At the LDA level, Al3GaN3As (#8) (under 6 GPa pressure) shows a D(E) averaged from about 0.2 eV below to about 0.2 eV above E_F of 0.087 states/eV per atom.
At the HSE06 level, CdNi6Ta (#123) shows a D(E) averaged from about 0.2 eV below to about 0.2 eV above E_F of 0.485 states/eV per atom.
According to HSE06+BSE, ScLiCl4 (#10) has an electron–hole binding energy of the lowest direct excitonic state of 1.411 eV, an E_opt (first bright exciton) of 3.633 eV and a BSE refractive index at 589 nm of 1.916.
At the PET-MAD-S 1.6 (machine-learned potential) level, Ga5ZnNb2 (#65) shows a ΔH_f of -0.32 eV per atom.
At the PBEsol level, AlBN2 (Pmn21) (-1.5% biaxial strain in the (001) plane) (remark: without LO-TO splitting) shows a maximum zone-center phonon frequency (no LO-TO splitting) of 1034 cm⁻¹.
At the MGGAC level, CaO2 (#63) shows a calculated direct gap E_g,dir of 3.770 eV.
According to r2SCAN, Ga2B2NAs3 (Cm) has a calculated electronic band gap of 0.00 eV.
According to r2SCAN, CdCu2GeSeTe3 (#8) (-0.75% equibiaxial strain in (001)) has a lattice parameter a of 8.529 Å, a b-axis lattice constant of 8.548 Å, a c-axis length of 7.273 Å, a ρ of 5.939 g/cm3, a mean nearest-neighbor separation of 2.508 Å and a min. Te–1NN distance of 2.559 Å.